{"formula": "trigonal Nb3HfC4(10-12) surface", "sg": "P-3m1", "xc": "r2SCAN meta-GGA", "specific surface energy [J/m²]": 2.52}
{"formula": "tetragonal GaPd5As(001) surface", "sg": "P4/mmm", "xc": "r2SCAN meta-GGA", "specific surface energy [J/m²]": 1.53}
{"formula": "orthorhombic SnRb2Cl2F2(011) surface", "sg": "Pnma", "xc": "r²SCAN+rVV10", "specific surface energy [J/m²]": 0.31}
{"formula": "monoclinic NO2F(10-1) surface", "sg": "Cc", "xc": "r²SCAN+rVV10", "specific surface energy [J/m²]": 0.14}
{"formula": "BaAg4Cd", "sg": "Cmmm", "case": "(130) surface", "xc": "DFT (PBEsol)", "specific surface energy [J/m²]": 0.78}
{"formula": "monoclinic Sc2Y2Te3Se2S2(10-1) surface", "sg": "P2/m", "xc": "r2SCAN meta-GGA", "specific surface energy [J/m²]": 0.32}
{"formula": "hexagonal Zn3PrP3(10-10) surface", "sg": "P63/mmc", "xc": "r2SCAN meta-GGA", "specific surface energy [J/m²]": 0.68}
{"formula": "rhombohedral Th2SCl2(0001) surface", "sg": "R-3m", "xc": "r²SCAN+rVV10", "specific surface energy [J/m²]": 0.13}
{"formula": "rhombohedral ordered SrMg0.5Cd0.5Sn2O6(0001) surface", "sg": "R3", "xc": "r2SCAN meta-GGA", "remark": "may be polar", "specific surface energy [J/m²]": 0.84}
{"formula": "monoclinic AlInZnO4(001) surface", "sg": "P2/m", "xc": "r2SCAN meta-GGA", "specific surface energy [J/m²]": 0.57}
{"formula": "monoclinic GaBi2O5(001) surface", "sg": "C2/c", "xc": "r2SCAN meta-GGA", "specific surface energy [J/m²]": 0.54}
{"formula": "monoclinic ordered ZnI1.5Cl1.5(001) surface", "sg": "C2", "xc": "r2SCAN meta-GGA", "specific surface energy [J/m²]": 0.12}
{"formula": "monoclinic Tc2Zr2C3(101) surface", "sg": "C2/m", "xc": "DFT (PBEsol)", "specific surface energy [J/m²]": 2.42}
{"formula": "orthorhombic Bi2CdSr2(001) surface", "sg": "Cmc21", "xc": "r²SCAN+rVV10", "remark": "may be polar", "specific surface energy [J/m²]": 0.62}
{"formula": "hexagonal Nb3NaO5F6(10-10) surface", "sg": "P6322", "xc": "r2SCAN meta-GGA", "specific surface energy [J/m²]": 0.44}
{"formula": "orthorhombic Zn2Au(102) surface", "sg": "Pnma", "xc": "r2SCAN meta-GGA", "remark": "perhaps lowered by a distortion", "specific surface energy [J/m²]": 0.78}
{"formula": "orthorhombic CuK3O2F2(103) surface", "sg": "Immm", "xc": "r²SCAN+rVV10", "specific surface energy [J/m²]": 0.46}
{"formula": "triclinic PdTl2As4Se6S2(001) surface", "sg": "P-1", "xc": "r²SCAN+rVV10", "specific surface energy [J/m²]": 0.20}
{"formula": "triclinic BiAl6Ga4Sb7As2(-123) surface", "sg": "P1", "xc": "r2SCAN meta-GGA", "specific surface energy [J/m²]": 0.62}
{"formula": "rhombohedral Pb3Sb4O9(3-1-21) surface", "sg": "R3", "xc": "r2SCAN meta-GGA", "remark": "perhaps lowered by a distortion", "specific surface energy [J/m²]": 0.26}
{"formula": "cubic NiTi2(110) surface", "sg": "Fd-3m", "xc": "r2SCAN meta-GGA", "specific surface energy [J/m²]": 2.18}
{"formula": "Ga8Te7Se5", "sg": "Pm", "case": "(110) surface", "xc": "r²SCAN+rVV10", "specific surface energy [J/m²]": 0.43}
{"formula": "rhombohedral BaSbO3(0001) surface", "sg": "R-3", "xc": "r2SCAN meta-GGA", "specific surface energy [J/m²]": 0.30}
{"formula": "rhombohedral Tc3H(11-20) surface", "sg": "R-3c", "xc": "r2SCAN meta-GGA", "specific surface energy [J/m²]": 2.69}
{"formula": "orthorhombic TcBr3(010) surface", "sg": "Pmmn", "xc": "r²SCAN+rVV10", "specific surface energy [J/m²]": 0.13}
{"formula": "spinel MoNa2O4(210) surface", "xc": "r2SCAN meta-GGA", "specific surface energy [J/m²]": 0.62}
{"formula": "rhombohedral GaBeBO4(11-20) surface", "sg": "R3", "xc": "r2SCAN meta-GGA", "specific surface energy [J/m²]": 1.30}
{"formula": "cubic CoAsTe(100) surface", "sg": "P213", "case": "non-spin-polarized", "xc": "r2SCAN meta-GGA", "specific surface energy [J/m²]": 0.84}
{"formula": "monoclinic Zn2YPr2Ca(101) surface", "sg": "P21/m", "xc": "r2SCAN meta-GGA", "specific surface energy [J/m²]": 0.90}
{"formula": "rhombohedral Mo2Rb3N5(01-12) surface", "sg": "R-3c", "xc": "r2SCAN meta-GGA", "specific surface energy [J/m²]": 0.66}
{"formula": "triclinic CoFe2As2P4(10-1) surface", "sg": "P-1", "case": "non-spin-polarized", "xc": "r2SCAN meta-GGA", "specific surface energy [J/m²]": 1.61}
{"formula": "SiPF7", "sg": "Pmn21", "case": "(011) surface", "xc": "r²SCAN+rVV10", "specific surface energy [J/m²]": 0.10}